First-principles data

PBE0 gives CsRbK2Au2Sb2 in Pm a calculated band gap of 2.20 eV. r²SCAN gives orthorhombic V6B3C in Amm2, No. 38 a density of 6.081 g/cm³, a mean distance to the nearest neighbour of 2.052 Å, a lattice constant a of 2.998 Å, a lattice constant b of 7.985 Å, a lattice constant c of 7.986 Å and a mean distance from the V site to its first shell of neighbours of 2.361 Å. r²SCAN gives V2Mn3Al in Cmmm (remark: doubtful) a net magnetic moment of 0.67 μB per atom. PBEsol+D3 gives rhombohedral GaNH2 in R3m, No. 160 a calculated band gap of 3.59 eV. r2SCAN+rVV10 predicts that rhombohedral graphite (C) (+2% uniaxial strain parallel to [11-20]) has an energy relative to the unstrained cell of 11.33 meV/atom and a uniaxial stress, positive in tension of 20.44 GPa. SG4 gives monoclinic InPdAu in C2/m, No. 12 a volume of 17.1 Å³ per atom. HISS+SOC gives KLuO2 in P63/mmc a calculated smallest direct gap of 6.258 eV. r²SCAN predicts that orthorhombic SnCu2SSe2 in Cmc21, No. 36 has a volume of 22.2 Å³ per atom.